CuGa4 (P3121, #152) by PBEsol → mean atomic volume 16.4 Å³ per atom
Ba3SrTa2O9 (P63/m) by LDA → calculated largest spacing between adjacent energy levels near the Fermi level 3.986 eV, calculated occupied-unoccupied gap 3.986 eV
potassium chromium disulfide (P-3m1, #164) by HSE06+SOC → net magnetization 0.75 μB/atom
In3Ru(100) (Pnma, #62), thickness t = 3.6 Å by HISS → calculated VBM–CBM gap 0.00 eV
CSb2Ti6 (Fm-3m, #225) by r2SCAN → bulk modulus B0 141 GPa
Zr8Cu (I4/mmm), (001) surface, 8.4 Å film by PBEsol → DOS near EF (about ±0.2 eV) 1.175 states/eV per atom
Bi2Te3SeCl8 (P1) by GW (G0W0@r2SCAN) → calculated VBM–CBM gap 2.57 eV
CoMnSiV(110) (F-43m, #216), thickness t = 7.9 Å by optPBE-vdW → workfunction 4.77 eV
Cl4Cs2I2Nb (I4/mmm, #139), neutral vacancy on the niobium sublattice, supercell size: 36 atoms, reference: pure elements by r2SCAN-L (remark: doubtful: it includes the strain energy of another functional's geometry) → formation energy 5.14 eV
Cd3ZnSe3Te (Cm), (010) surface, 8.6 Å film by HSE06 → γ_surf 0.22 J/m²
W2V4O11N (Cm) by HSEsol → DOS near EF (about ±0.4 eV) 0.007 states/eV per atom, maximum spin magnetic moment on a single atom 1.599 Bohr magnetons
AmP (Fm-3m), (110) surface, 6.0 Å film by HSE06 (remark: doubtful: it includes the strain energy of another functional's geometry) → γ_surf 1.00 J/m²
BaSi2 (P6/mmm), Fe substituting for Si, 1 in 24 by r2SCAN → lattice parameter along the a axis 4.112 Å, c lattice constant 5.157 Å, doped-site bond distance d_avg, averaged over the 3 nearest neighbours 2.301 Å, lattice volume change on a per-atom basis -0.049 %
MoNbSe8Ta2 (P-6m2, #187), neutral vacancy on the selenium sublattice (site 1 of 4), 36-atom supercell by r2SCAN+rVV10 → DOS near EF (about ±0.4 eV) 0.596 states/eV per atom
Sr3Al2Ge4 (C2/m), Tl substituting for Al, 1 in 6 by MS0 (remark: doubtful: it includes the strain energy of another functional's geometry) → substitutional energy 0.73 eV
Cd2S7Zn5 (Cm, #8), antimony substituting for cadmium (site 1 of 2), 1 of 4 replaced by r2SCAN50 (remark: doubtful) → calculated largest spacing between adjacent energy levels near the Fermi level 3.763 eV
LaNiAs2 (P4/nmm) by mBEEF (remark: doubtful: it includes the strain energy of another functional's geometry) → E_f -1.00 eV atom⁻¹
Cl2KTl(11-20) (R3m, #160), thickness t = 6.5 Å by r2SCAN → IP 5.83 eV
BiSb3Y4 (Pm-3m, #221), tellurium substituting for bismuth, 1 of 4 replaced by HSE06 (remark: doubtful: it includes the strain energy of another functional's geometry) → substitutional energy -1.28 eV
Sr2Au6Zn3 (R-3c), neutral Zn vacancy, 44-atom cell, from the pure elements by SevenNet-l3i5 (machine-learned potential) → formation energy 0.83 eV
HfSe7Te3Zr4 (P3m1, #156), bismuth substituting for zirconium (site 1 of 4), x_Bi = 25% by HSE06+D3(BJ) → DOS near EF (about ±0.4 eV) 0.185 states/eV per atom
FeIr2Zn (P4/mmm) by r2SCAN → DOS near EF (about ±0.4 eV) 0.665 states/eV per atom, maximum spin magnetic moment on a single atom 2.945 Bohr magnetons
AsMgPSi (I212121, #24), antimony substituting for arsenic, 1 of 10 replaced by optB88-vdW (remark: doubtful: it includes the strain energy of another functional's geometry) → substitutional energy 0.82 eV
Pd3In4 (C2/m) by PBEsol → mean atomic volume 20.6 Å³ per atom
tetragonal O4V2Zn, selenium substituting for zinc, 1 of 4 replaced by HSE06 (remark: not the ground state; doubtful: it includes the strain energy of another functional's geometry) → substitutional energy 6.42 eV
GaGe5Mn6Zr (P-6m2, #187), silicon substituting for germanium (site 4 of 4), 1 of 15 replaced by LDA → DOS near EF (about ±0.4 eV) 0.580 states/eV per atom, spin polarization ratio near the Fermi energy 14.57 %, net μ_spin per cell 35.95 Bohr magnetons, maximum spin magnetic moment on a single atom 2.307 Bohr magnetons
Co3Ru2, (001)-oriented slab, parent-cubic {110} orientation, thickness of about 13 Å, with replacement of the outermost ruthenium by palladium by PBEsol → mean nearest-neighbor separation 2.427 Å, vertical distance between the top and bottom atoms 11.34 Å, distance from a substituted site to the nearest host atom in the film 2.499 Å
Na5LiBi2O8 (Cmmm) by r2SCAN (remark: doubtful) → direction-averaged hole mass mh (harmonic mean) 2.547 m_0
BPt2(010) (Pnnm, #58), thickness t = 8.4 Å by PBEsol → γ_surf 2.26 J/m²
Ba2Se3 (P-1), (010) surface, 9.8 Å film by r2SCAN+SOC → conduction band minimum below the vacuum level 1.83 eV
AlAs2Ga3Sb2 (Cm, #8) by SevenNet-l3i5 (machine-learned potential) → bulk modulus B0 49 GPa
AlPd2ScSr (I-4m2, #119) by r2SCAN → lattice parameter along the a axis 4.294 Å, c lattice constant 11.80 Å